Computed values

Q: What does DD-r²SCAN give for Sc on Hf's site in monoclinic HfO2 in P21/c (in its lowest form at each charge) (remark: not checked against measurements)?
A: The Ω_rel for q = -1 with EF at the valence-band maximum is 1.4 Å3, the ΔV_rel (q = -1, EF = EC) is 0.2 Å3, the sensitivity of the defect formation energy to biaxial tensile strain in the (001) plane, charge state -1, electron chemical potential at the VBM is -31 meV/% and the strain derivative of the defect formation energy under uniaxial tension along [100], charge state -1, Fermi level at the VBM is -48 meV/%.

Q: What does HSE06 on r²SCAN geometries give for an O atom (bonded to 2 In and 1 Ga; 2.74 Å from the defect) at an O vacancy (charge +2; the missing O was bonded to 2 Ga and 1 Zn; nearest metals Zn at 1.6 Å, Ga at 2.3 Å, Ga at 2.3 Å, Ga at 2.6 Å and Ga at 3.2 Å) in a-InGaZnO₄ (remark: such values missed their lab check; a learned potential made the glass)?
A: The ¹⁷O quadrupole coupling constant (C_Q) is 4.18 MHz.

Task: estimate the RPBE on r²SCAN geometries result for Au diffusing by the vacancy mechanism in tetragonal Al₃Ti in I4/mmm, no. 139 (occupying the Al lattice site, associated with a missing Al atom) (remark: not checked against measurements; activation energies built on it missed their lab check).
Answer: barrier to migration parallel to the (001) plane 1.26 eV, upper bound on the barrier to 3D long-range migration, Em 1.78 eV and maximum saddle-point energy of the dopant-moving jumps, with the lowest dopant–vacancy pair as zero 1.26 eV

Q: What does RPBE give for Σ3 (112)[1-10] symmetric tilt grain boundary of CsCl-structured NiAl with substitutional Sn on Ni sites (1.24 solute atoms/nm²) (remark: not checked against measurements)?
A: The E_seg (best site, relative to the matching site in bulk NiAl, negative if bound) is -0.67 eV.